Simulation summary

Calculations on orthorhombic cerium nickel aluminum silicide CeNiAlSi3 [No. 63] with HSE06 (remark: doubtful: it relaxed to a cell whose proportions differ from the given one's by over 8%) yield a formation energy per atom of -0.51 eV atom⁻¹.